Task: estimate the transition-state theory on HSE06-D3(BJ)//r2SCAN+rVV10 result for the etch step (*Si)2(*SiH)Si(OH) + HF(g) → (*Si)2(*SiH)SiF + H2O(g) (HF replacing OH) on Si(100)-(2×1), with one OH and one H on each dimer, and every OH on the same side of the row (1.18 nm² cell) (remark: r2SCAN+rVV10 missed its lab check on barriers).
Answer: log10 of the reaction rate per free site (s⁻¹) from the gas at 1 Torr and 250 °C -1.0, log10 of the reaction rate per free site (s⁻¹) from the gas at 1 Torr and 600 °C 0.2, log10 of the unimolecular rate constant in s⁻¹ at 25 °C, adsorbed state to transition state -4.0, log10 of the unimolecular rate constant in s⁻¹ at 250 °C, adsorbed state to transition state 2.9 and log10 of the unimolecular rate constant in s⁻¹ at 600 °C, adsorbed state to transition state 6.5

Q: What does r2SCAN+rVV10//rev-vdW-DF2 give for NHNH* decomposition to NHN* + H* over Mo/N-terminated β-Mo₂N(001) (remark: not checked against measurements)?
A: The energy change of the surface reaction, each species adsorbed on its own is -0.05 eV.

Task: estimate the r2SCAN+rVV10 result for octafluorocyclobutane adsorbed on bare α-quartz SiO2(0001), closed by siloxane bridges (intact molecule, surface coverage 0.70 nm^-2).
Answer: surface distortion energy 0.00 eV, E(adsorbate in adsorbed geometry) − E(relaxed free adsorbate) 0.01 eV, ΔE_int of the deformed adsorbate and slab -0.35 eV and nonlocal dispersion contribution to the adsorption energy -0.25 eV

Q: What does r2SCAN+rVV10 give for the reaction SiH2Cl2(g) → SiH2Cl* + Cl* (dissociative adsorption; SiH2Cl goes to the P atom and Cl to the Si atom) at the two atoms of one dimer (bare Si and bare P) on H-terminated Si(001)-(2×1) except at the reaction site (2.36 nm² simulation cell)?
A: The zero-point energy correction to the activation energy from the adsorbed state is -0.02 eV, the ZPE correction to the apparent activation barrier, measured from the separated reactants is -0.01 eV, the ZPE(adsorbed state before reaction) − ZPE(separated reactants) is 0.02 eV and the ZPE(product) − ZPE(separated reactants) is 0.02 eV.

Task: estimate the ωB97M-V/SMD//B3LYP-D4 with no outer waters result for the aqueous conversion of [Ce(C10H12N2O8)(H2O)2]⁻ (distorted dodecahedral, doublet, ligand bound by 2 amine N and 4 carboxyl O) to [Ce(C10H12N2O8)]⁻ (octahedral, doublet, ligand bound by 2 amine N and 4 carboxyl O) (balanced by liquid water; ligand, in any protonation state: ethylenediaminetetraacetate) (remark: not checked against measurements).
Answer: standard Gibbs free energy change at 25 °C 12.4 kJ/mol

Task: estimate the PBEsol result for interstitial zinc (Znᵢ) in 3C-SiC (at the lowest point of the migration energy curve) (remark: not checked against measurements).
Answer: elastic dipole P at charge +2, Fermi level at the valence band maximum, with Pij = P δij (positive for expansion of the host) 17.1 eV

Task: estimate the r2SCAN result for a silicon-on-molybdenum antisite defect (Si_Mo) in Mo₅Si₃ (space group I4/mcm, No. 140) (Mo 4b site).
Answer: point-defect relaxation volume from a 192-site supercell calculation -2.7 Å^3, shortest defect–Mo distance 2.36 angstrom, off-centre displacement of the Si defect atom from its site 0.19 angstrom and net atomic charge of the Si defect atom from Bader analysis 0.10 e

Task: estimate the r2SCAN on r2SCAN+rVV10 geometries result for a surface Ge atom (bonded to H, Si and Ge, and to O of the adsorbate; level with the adsorbate-free surface's top heavy atom) beside reacted O3 (split into O (on Si) and O2 (on Ge and Si)) on Si₀.₅Ge₀.₅(100)-(2×1) with the dangling bond of every dimer atom saturated by one H (adsorbed at a surface density of 0.82 × 10¹⁴ per cm²) (remark: one random arrangement of the alloy; other products may be lower).
Answer: ground-state q_Bader(Ge) 0.76 e and Bader atomic charge q(Ge) in the core-hole final state, hole charge counted 0.51 e

Task: estimate the HSE06 result for Ge on Hf's site in HfSiO4 (space group I41/amd) (in its lowest form at each charge) (remark: not checked against measurements).
Answer: lowest eigenvalue of the elastic dipole tensor in charge state -2, with the Fermi level at the VBM (positive for lattice expansion) 16.1 eV, middle principal elastic dipole moment at charge -2, Fermi level at VBM (sign convention: positive expands the crystal) 16.1 eV and most positive principal value of the elastic dipole tensor for charge state -2, Fermi level pinned at the VBM (positive for an expansive defect) 19.6 eV

Q: What does HSE06-D3(BJ)//r2SCAN+rVV10 give for the reaction RuCpEt(CO)2 → RuC9H10O2* (in which the surface's Si-N bond parts; RuCpEt(CO)2 = dicarbonyl(cyclopentadienyl)(ethyl)ruthenium) at a full inhibitor layer of acetylacetone (enol) (bound by Hacac + NH2* → C5H7O2* + NH3; 3.4 per nm²), less one molecule per cell, on amorphous Si3N4 with 4.3 NH2 and 4.3 NH per nm² (1.16 nm² cell) (remark: not checked against measurements; its edge-sharing tetrahedra may be unusually reactive; one patch of a glass that a learned potential made; the slab has a lower form)?
A: The transition-state energy relative to the separated reactants is 1.45 eV, the reaction barrier from the adsorbed state is 2.24 eV, the increase in TS energy caused by the inhibitor, relative to the uninhibited surface, each at its best site is 1.18 eV and the reaction energy to the adsorbed products, relative to the separated reactants is 0.85 eV.

Task: estimate the r2SCAN result for a Zn atom (bonded to 4 O at 1.88 to 2.07 Å) in amorphous In-Ga-Zn oxide (In:Ga:Zn = 5:1:6) (defect-free, quenched sample 4) (remark: such values missed their lab check; a learned potential made the glass).
Answer: ⁶⁷Zn quadrupole coupling C_Q (eQV_zz/h) -26.0 MHz and quadrupolar asymmetry parameter ηQ 0.66

Task: estimate the PBEsol result for Ni₃Sb (space group Pmmn, No. 59) (with lattice parameters ordered a < b) (remark: not checked against measurements).
Answer: ballistic-limit conductance per cross-sectional area, current crossing the (001) plane 0.847 ×10¹⁵ S/m², ballistic-limit conductance per cross-sectional area, current crossing the (100) plane 0.975 ×10¹⁵ S/m², ballistic-limit conductance per cross-sectional area, current crossing the (010) plane 0.726 ×10¹⁵ S/m², ballistic-limit conductance per cross-sectional area, current crossing the (110) plane 0.913 ×10¹⁵ S/m², ballistic-limit conductance per cross-sectional area, current crossing the (101) plane 0.955 ×10¹⁵ S/m² and ballistic-limit conductance per cross-sectional area, current crossing the (011) plane 0.781 ×10¹⁵ S/m²